Computed values

## low-density amorphous InGaZnO₄ (5.24 g/cm³), O atom (bonded to 2 Ga and 1 Zn; to 2 Ga and 2 Zn without the defect; 2.74 Å from the defect) at an O vacancy holding one H (charge -1; as H on metal; the missing O was bonded to 2 Ga and 1 Zn; nearest metals Ga at 1.7 Å, Ga at 1.8 Å, Zn at 3.1 Å, Zn at 3.3 Å and In at 3.4 Å)
LAK on r2SCAN geometries results
remark: such values missed their lab check; a learned potential made the glass; metals trap two of the electrons, and in HSE06 such forms are almost never as stable as charge +1
quadrupole coupling C_Q of ¹⁷O: -3.78 MHz